Calculated properties

Compound	Space group	System	Method	Remark	Result
interface between ScZr and SiO2	-	-	DFT-r2SCAN	a learned potential made the glass; the effective work function missed its lab check	unrelaxed work of separation 3.049 J m-2
Ca2Hf7O16	R-3	neutral Hf vacancy, site 18f at 0.0 0.37 0.89, Hf-rich	DFT-r2SCAN	-	formation energy E_f 14.65 eV
HfZrMo	I4mm	-	DFT-r2SCAN	-	main component V_zz of the EFG tensor at Mo 4.86 ×10²¹ V/m²; magnitude of the Mo quadrupole coupling constant 2.59 MHz; position of the highest-frequency peak in the molybdenum NQR spectrum 0.776 MHz
AlY2La	P4/mmm	-	DFT-r2SCAN	-	main component V_zz of the EFG tensor at La -3.98 ×10²¹ V/m²; lanthanum electric field gradient (EFG) asymmetry parameter 0.00; magnitude of the La quadrupole coupling constant 19.8 MHz; position of the highest-frequency peak in the lanthanum NQR spectrum 4.25 MHz; main component V_zz of the EFG tensor at Y 1.45 ×10²¹ V/m²; yttrium electric field gradient (EFG) asymmetry parameter 0.00
FrCuMnF6	P-1	-	r²SCAN+U	-	m_e* along [110] 4.6 m₀; electron effective mass at 8° from [1−10] 9.1 m₀; electron effective mass at 8° from c* 35 m₀
Au2Rb4Cs2O	I4/mmm	-	DFT-r2SCAN	-	main component V_zz of the EFG tensor at Au -6.47 ×10²¹ V/m²; gold electric field gradient (EFG) asymmetry parameter 0.00; magnitude of the Au quadrupole coupling constant 85.6 MHz; position of the highest-frequency peak in the gold NQR spectrum 42.8 MHz
IrCoLa4	Cmmm	193Ir nuclear gamma resonance (NGR) spectrum	DFT-r2SCAN	-	iridium quadrupole splitting Δ -3.03 mm/s; main component V_zz of the EFG tensor at Ir -19.0 ×10²¹ V/m²; iridium electric field gradient (EFG) asymmetry parameter 0.44
SrAu2Sn2	I4/mmm	-	DFT-r2SCAN	-	magnitude of the Au quadrupole coupling constant 159 MHz; position of the highest-frequency peak in the gold NQR spectrum 79.5 MHz
HgAgRbBr5	C2/c	-	r²SCAN+rVV10	-	main component V_zz of the EFG tensor at Ag -5.58 ×10²¹ V/m²; silver electric field gradient (EFG) asymmetry parameter 0.82
Hg5SeS4	P3m1	-	r²SCAN with spin–orbit coupling	The undoped crystal's own electrons and holes change the coefficient by 10 μV/K or more up to 10¹⁹ per cm³ at 300 K, up to 10²⁰ at 600 K and up to 10²⁰ at 900 K, and the second set's often at heavier doping and lower temperature too. Those values, of which some even have their sign reversed, hang on the gap, and on giving electrons and holes the same relaxation time. r2SCAN can close a real gap	Seebeck coefficient S_c of the undoped material at 300 K -108 μV K⁻¹; Seebeck coefficient S_c of the undoped material at 600 K -126 μV K⁻¹; Seebeck coefficient S_c of the undoped material at 900 K -129 μV K⁻¹
P4/nmm PbClF(001)/P63/m AcBr3(10-11) interface	-	-	r²SCAN+rVV10 with HSE06 band edges	this method missed its lab check	CBO (PbClF − AcBr3) -1.46 eV
Zn2CuCa2P3	P63/mmc	p-type conduction	HSE06 with spin–orbit coupling	-	peak relaxation-time-normalized power factor at 300 K 7.7 ×10¹⁰ W/(m K² s); peak relaxation-time-normalized power factor at 600 K 19 ×10¹⁰ W/(m K² s); peak relaxation-time-normalized power factor at 900 K 30 ×10¹⁰ W/(m K² s)
Ti2Mn2Sn	Cmmm	-	r²SCAN with spin–orbit coupling	-	orbital magnetic moment of manganese with spins along the b axis 0.008 μ_B; orbital magnetic moment of tin with spins along the b axis -0.008 μ_B; Ti orbital moment for magnetization along the a axis -0.022 μ_B; Mn orbital moment for magnetization along the a axis 0.009 μ_B
AuCu6Ge2	Immm	197Au nuclear gamma resonance (NGR) spectrum	DFT-r2SCAN	-	gold quadrupole splitting Δ -1.58 mm/s; main component V_zz of the EFG tensor at Au -14.6 ×10²¹ V/m²; gold electric field gradient (EFG) asymmetry parameter 0.33
Co2VSc2	C2/c	-	r²SCAN with spin–orbit coupling	-	m_L(Sc) with the spin axis along [0.26 0 1] -0.002 μ_B; m_L(V) with the spin axis along [0.26 0 1] -0.006 μ_B; m_L(Co) with the spin axis along [0.26 0 1] 0.033 μ_B; orbital magnetic moment of scandium with spins along the b axis -0.002 μ_B; orbital magnetic moment of cobalt with spins along the b axis 0.027 μ_B
AgGa(SeO4)2	C2/m	at 300 K	DFT-r2SCAN	-	heat-capacity-weighted anharmonic phonon linewidth as a percentage of frequency 5.0
IrGeAs	P21/c	193Ir nuclear gamma resonance (NGR) spectrum	DFT-r2SCAN	-	iridium quadrupole splitting Δ 5.56 mm/s; main component V_zz of the EFG tensor at Ir 33.7 ×10²¹ V/m²; iridium electric field gradient (EFG) asymmetry parameter 0.66
CoLa2N2	I4/mmm	-	r²SCAN with spin–orbit coupling	-	magnetic anisotropy constant K -0.58 MJ/m³; magnetocrystalline anisotropy energy -0.31 meV per magnetic atom
TiFeZnLaO6	Pc	-	r²SCAN with spin–orbit coupling	-	magnetic anisotropy constant K 0.060 MJ/m³; magnetocrystalline anisotropy energy 0.045 meV per magnetic atom
Os4SrSb12	Im-3	-	DFT-r2SCAN	-	main component V_zz of the EFG tensor at Os 12.9 ×10²¹ V/m²; osmium electric field gradient (EFG) asymmetry parameter 0.00; magnitude of the Os quadrupole coupling constant 268 MHz; position of the highest-frequency peak in the osmium NQR spectrum 134 MHz
La2Ni3Ir	R-3m	-	DFT-r2SCAN	-	main component V_zz of the EFG tensor at La 0.95 ×10²¹ V/m²; magnitude of the La quadrupole coupling constant 4.75 MHz; position of the highest-frequency peak in the lanthanum NQR spectrum 1.02 MHz
LaCuOS (lanthanum copper oxysulfide)	P4/nmm	-	r²SCAN with spin–orbit coupling	-	S_undoped(900 K) with DOS scattering -986 μV K⁻¹
Ba2LaTaO6	P21/c	interstitial H, in the growth that favours it most	r²SCAN with HSE06 band edges	-	formation energy (E_F = E_g/2) 0.64 eV
Ni3Mo2Si Laves phase	-	-	r²SCAN with spin–orbit coupling	-	m_orb(Mo) for M ∥ c 0.002 μ_B; m_orb(Ni) for M ∥ c 0.028 μ_B; Ni orbital moment for magnetization along the a axis 0.019 μ_B